First-principles data

Within transition-state theory on r2SCAN+rVV10, the reaction MoCl5 → MoCl4* + Cl* at a full inhibitor layer of aniline (bound by aniline → C6H6N* + ½ H2; 2.7 per nm²) on bare W(110) (1.48 nm² cell, gas at 10 Pa) (remark: not checked against measurements; from a constrained structure, not a true saddle; other bonds change too; the inhibitors move aside, over an unknown barrier; the product can fall back, so it assumes a further step that takes 1 s; with estimated vibrations) is found to have a log10 of the site-normalised net rate (s⁻¹) at 250 °C, parallel reactions not considered of -0.5, a log10 of the site-normalised net rate (s⁻¹) at 400 °C, parallel reactions not considered of -0.2 and a log10 of the site-normalised net rate (s⁻¹) at 550 °C, parallel reactions not considered of 0.0.